Computed values

crystal, case, method, remark, result
Ga-Zn-O in the amorphous phase (Ga:Zn at. ratio 1:1), "O atom (bonded to 1 Ga and 3 Zn; 3.71 Å from the defect) at an O vacancy (charge +2; the missing O was bonded to 2 Ga and 1 Zn; nearest metals Ga at 1.9 Å, Zn at 2.0 Å, Ga at 2.7 Å, Ga at 3.3 Å and Zn at 3.4 Å)", LAK on r²SCAN geometries, such values missed their lab check; a learned potential made the glass, ¹⁷O QCC (C_Q) 3.04 MHz
amorphous In-Ga oxide (In:Ga = 1:1), "O atom (bonded to 3 In and 1 Ga; to 3 In without the defect; 2.24 Å from the defect) at an O vacancy with one H 2.1 Å away (charge -1; as H on metal; the missing O was bonded to 2 In and 1 Ga; the metals nearest to the vacant site are Ga at 1.6 Å, In at 2.0 Å, In at 2.2 Å, In at 3.7 Å and Ga at 3.7 Å)", HSE06 on r²SCAN geometries, "such values missed their lab check; a learned potential made the glass; it may ionize in a larger cell; metals trap two of the electrons, and in HSE06 such forms are almost never as stable as charge +1", ¹⁷O QCC (C_Q) 2.80 MHz
In-Ga-O in the amorphous phase (In:Ga at. ratio 1:2), "O atom (bonded to 2 In and 1 Ga; 3.02 Å from the defect) at an O vacancy holding one H (charge -1; as H on metal; the missing O was bonded to 3 Ga; nearest metals Ga at 2.0 Å, Ga at 2.0 Å, Ga at 2.6 Å, In at 3.2 Å and Ga at 3.3 Å)", r²SCAN, "such values missed their lab check; a learned potential made the glass; metals trap two of the electrons, and in HSE06 such forms are almost never as stable as charge +1", ¹⁷O QCC (C_Q) 5.39 MHz; asymmetry parameter η of the electric field gradient tensor 0.20
In-Ga-O in the amorphous phase (In:Ga at. ratio 1:5), "O atom (bonded to 2 Ga; 3.91 Å from the defect) at an O vacancy holding two H (charge +2; as one H on metal and a hydroxyl; the missing O was bonded to 3 Ga; nearest metals Ga at 1.8 Å, Ga at 2.1 Å, Ga at 2.1 Å, Ga at 3.1 Å and Ga at 3.6 Å)", LAK on r²SCAN geometries, such values missed their lab check; a learned potential made the glass, ¹⁷O QCC (C_Q) 5.15 MHz
amorphous In-Ga oxide (In:Ga = 2:1), "O atom (bonded to 2 In and 2 Ga; to 2 In and 1 Ga without the defect; 2.53 Å from the defect) at an O vacancy holding two H (charge 0; as two H on metals; the missing O was bonded to 2 In and 2 Ga; nearest metals In at 1.9 Å, Ga at 2.1 Å, In at 2.1 Å, Ga at 2.9 Å and Ga at 3.4 Å)", LAK on r²SCAN geometries, such values missed their lab check; a learned potential made the glass; includes a lasting rearrangement of the glass, ¹⁷O QCC (C_Q) 3.85 MHz
amorphous In-Ga-Zn oxide (In:Ga:Zn = 2:1:3), "O atom (bonded to 1 In, 1 Ga and 2 Zn; 2.90 Å from the defect) at interstitial H (charge -1; as H on metal; nearest metals Zn at 1.6 Å, Zn at 1.7 Å, Ga at 2.5 Å, Zn at 2.5 Å and Ga at 3.0 Å)", r²SCAN, such values missed their lab check; a learned potential made the glass; usually not the lowest form at this charge, ¹⁷O QCC (C_Q) -2.81 MHz; asymmetry parameter η of the electric field gradient tensor 0.16
a-InGaZnO4 at a low density of 5.24 g/cm³, "O atom (bonded to 2 In and 1 Ga; 3.09 Å from the defect) at an O vacancy holding two H (charge 0; as two H on metals; the missing O was bonded to 1 In, 1 Ga and 1 Zn; nearest metals Ga at 1.7 Å, Zn at 2.0 Å, In at 2.6 Å, Zn at 3.0 Å and In at 3.6 Å)", LAK on r²SCAN geometries, such values missed their lab check; a learned potential made the glass; includes a lasting rearrangement of the glass, ¹⁷O QCC (C_Q) 4.85 MHz
Ga-Zn-O in the amorphous phase (Ga:Zn at. ratio 2:1), "O atom (bonded to 2 Ga and 1 Zn; 2.94 Å from the defect) at an O vacancy holding two H (charge +2; as one H on metal and a hydroxyl; the missing O was bonded to 2 Ga and 1 Zn; nearest metals Ga at 1.8 Å, Ga at 1.9 Å, Zn at 3.2 Å, Ga at 3.4 Å and Ga at 3.5 Å)", LAK on r²SCAN geometries, such values missed their lab check; a learned potential made the glass, ¹⁷O QCC (C_Q) 5.14 MHz